Computed values

Crystal, System, Theory, Remark, Result
gas-phase reaction CuCl(C2H4) → CuCl + C2H4, -, PBE0-D3(BJ), this method missed its lab check, "BDE_298 164.3 kJ mol⁻¹; reaction entropy ΔS_r (298 K, 1 bar) 141 J/(mol K)"
polar orthorhombic (Pca21) HfO₂ with Sc on 18.8% of the cation sites and compensating vacancies on 4.69% of the O sites, "zero stress, single Hf₂₆Sc₆O₆₁ SQS cell, homogeneous polarization switching with polar and spacer layers interchanged", r2SCAN, not checked against measurements; the polar phase is strongly distorted; a more distorted form of the stress-free polar phase is lower, "activation barrier for ferroelectric switching 46.3 meV per formula unit; energy of the polarization-reversed state with respect to the starting state, for a fixed dopant arrangement 43.7 meV per formula unit; spontaneous polarization P_s (half the switched charge along c) 37.1 μC/cm2"
intermediate in the aqueous cleavage of the Si-O bond of Si(OH)2F-OSiH3 (a cluster model of SiO2) by HO2⁻ (keeping its O-O bond), "3 further explicit waters, etchant at 1 mol/L, associative path; at this point: adduct", ωB97M-V/SMD//B3LYP-D4, -, bond order (Wiberg) of the Si–O linkage to the departing fragment 0.65; central Si atomic charge (IAO) 1.90 e; IAO charge on the leaving O -1.03 e
the reaction CoCp(CO)2* → Co(cyclo[CCHCHCHCH])(CO)2* + H* on Si-terminated CoSi2(111), -, harmonic transition-state theory on optB88-vdW//rev-vdW-DF2, the same calculation in rev-vdW-DF2 missed its lab check on barriers, "log10 k_fwd (s⁻¹) at 200 °C 3.8; log10 k_fwd (s⁻¹) at 300 °C 5.3; log10 k_fwd (s⁻¹) at 400 °C 6.4; log10 of the site-normalized backward rate constant in s⁻¹ at unit coverages, 300 °C 4.4; log10 of the reaction probability per gas-surface collision at 300 °C -2.0"
"free-standing ZrO₂ slab (parent phase: polar orthorhombic Pca21, orientation: (011), cation layers: 8)", "polarization axis c, +3% applied biaxial strain, adsorbate-free, faces identified by their as-cleaved polarity", r2SCAN+rVV10, "not checked against measurements; the film left that phase as it relaxed, and what it became depends on the search", excess normal force per unit width per face along the 5.43 Å cell edge (positive in tension) -4.99 N/m; excess stress per surface transverse to the 5.43 Å cell edge (positive values tensile) 6.99 N/m; magnitude of the shear component of the excess stress per face along the 5.43 Å axis 0.02 N/m
C at the coincidence interface of Rh(111) with two sheets of graphene, "one solute atom per 0.81 nm², matched at 13:16 surface cells, rotated by 13.9°, graphene strained by -1.6% and -1.6%", r2SCAN+rVV10, "not checked against measurements; an idealized interface, with no sites tried inside the graphene; the host has moments that may be an artifact; may not be fully relaxed", "free surface segregation energy, bulk Rh interstitial site → Rh fracture surface (negative when surface-bound) -0.76 eV"
"monoclinic (P21/c) HfO2 with Al on 12.5% of the cation sites, Si on 6.25% of the cation sites and compensating vacancies on 3.12% of the O sites", "stress-free, one quasi-random Hf26Al4Si2O62 cell", r2SCAN+rVV10, -, unit-cell angle β 99.1 °; volume per cation 33.46 Å³
the gas-phase abstraction NbH3Cp2 + H → NbH2Cp2 + H2, -, ωB97M-V//ωB97X-D3(BJ), this method missed its lab check on transition metals' reaction enthalpies, "298 K reaction enthalpy -182.3 kJ mol⁻¹; reaction Gibbs free energy (T = 100 °C, p = 1 bar) -191.6 kJ mol⁻¹; reaction Gibbs free energy (T = 200 °C, p = 1 bar) -194.0 kJ mol⁻¹; reaction Gibbs free energy (T = 300 °C, p = 1 bar) -196.3 kJ mol⁻¹; reaction Gibbs free energy (T = 400 °C, p = 1 bar) -198.6 kJ mol⁻¹"
w-AlN, "Hᵢ-Ga_Al pair, charge -1, atom: Ga with 4 N at 1.94 to 1.96 Å, part of the defect", PBEsol ΔSCF on r2SCAN geometries, "such values missed their lab check, which had only other elements", Ga 2p core-level shift with respect to Ga_Al in the 0 charge state -0.43 eV
gas-phase ion-pair formation e⁻ + HfF4(PMe3) → HfF4⁻ + PMe3⁺ + e⁻, -, B2GP-PLYP-D3(BJ)//ωB97X-D3(BJ), not checked against measurements, "E_th (thermochemical, 0 K) 8.30 eV"
hexagonal GaN, Ptᵢ, HSE06, "a lower state may be missing; spin-orbit coupling matters here, and is left out; less sure for a partly filled d or f shell; a charge may not be stable; the host's gap may be too narrow; this method missed its lab check", charge-state transition level (4+/2+) referenced to the VBM 0.06 eV; charge-state transition level (4+/2+) under the CBM 3.15 eV
Si(001)-(2×1):Cl, "neutral Ge atom on Si's site, A = 2.36 nm² per surface cell", r2SCAN+rVV10, this method missed its lab check, "segregation energy from layer 9 to layer 6, negative if favorable 0.00 eV"
c-Si, "Se_Si, charge +1, spin 1/2, about Td symmetry, nucleus: Si with 4 Si at 2.36 Å, 5.92 Å from the atom with the most spin, mean of 24 alike", r2SCAN on HSE06 geometries, -, Voronoi spin population of the atom 0.001 electrons
lanthanum-doped wurtzite GaN (16.7% of cation sites), "no applied stress, one SQS realization with cell contents Ga₄₀La₈N₄₈, uniformly poled (one domain)", LDA, not checked against measurements, elastic stiffness constant C11 264 GPa; elastic stiffness constant C12 131 GPa; elastic stiffness constant C13 108 GPa; elastic stiffness constant C33 287 GPa; elastic stiffness constant C44 65 GPa
a regular Al-O bond near the interface of amorphous Al2O3 on amorphous InGaZn4O7, "2.9 Å into the amorphous Al2O3 from interface 1, total charge 0, reaction: Al-O + H2O → Al-OH + H-O", HISS, one path at one site in one model; the bonds that change differ from those named; not checked against measurements, "initial-state energy relative to the isolated neutral site and gas-phase H₂O 0.38 eV; final-state energy, E_FS, with the bare neutral site and H₂O in the gas phase as the energy zero 0.69 eV"
gaseous TeCl(NMe2), name: chloro(dimethylamido)tellurium, ωB97M-V//ωB97X-D3(BJ), not checked against measurements; spin-contaminated, vertical electron detachment energy of the anion 3.05 eV